Calculated properties

We ran r²SCAN+rVV10 on polar orthorhombic (Pca21) ZrO2 with Y on 12.5% of the cation sites and compensating vacancies on 3.12% of the O sites ((111) epitaxial film, +2% biaxial strain, alloy modeled by one Zr28Y4O62 SQS) (remark: the polar phase is strongly distorted; a more distorted form of the stress-free polar phase is lower) and found that its mean Bader charge of Y is 2.26 e, its mean Bader charge of Zr is 2.68 e and its mean Bader charge of O is -1.36 e.

When polar orthorhombic (Pca21) Hf0.5Zr0.5O2 with Y on 18.8% of the cation sites and compensating vacancies on 4.69% of the O sites (stress-free, one quasi-random Hf13Zr13Y6O61 cell) is calculated with r²SCAN+rVV10 (remark: the polar phase is strongly distorted; a more distorted form of the stress-free polar phase is lower), the mean Bader charge of Y is 2.24 e, the mean Bader charge of Hf is 2.71 e, the mean Bader charge of Zr is 2.68 e and the mean Bader charge of O is -1.37 e.

When P42/nmc-phase ZrO2 whose cation sites are 6.25% Y and whose O sites are 1.56% vacant, the vacancies compensating the dopant (εxx = εyy = 0% referred to the polar phase's (001) plane, this phase's own lowest-energy orientation, one SQS realization, Zr30Y2O63) is calculated with r²SCAN+rVV10, the mean Bader charge of Y is 2.26 e, the mean Bader charge of Zr is 2.69 e and the mean Bader charge of O is -1.35 e.

When monoclinic Hf0.5Zr0.5O2, space group P21/c, doped with yttrium (6.25% of cation sites) and containing 1.56% compensating oxygen vacancies (εxx = εyy = +1% referred to the polar phase's (111) plane, this phase's own lowest-energy orientation, one SQS realization, Hf15Zr15Y2O63) is calculated with r²SCAN+rVV10 (remark: the monoclinic phase is strongly distorted), the mean Bader charge of Y is 2.26 e, the mean Bader charge of Hf is 2.73 e, the mean Bader charge of Zr is 2.69 e and the mean Bader charge of O is -1.36 e.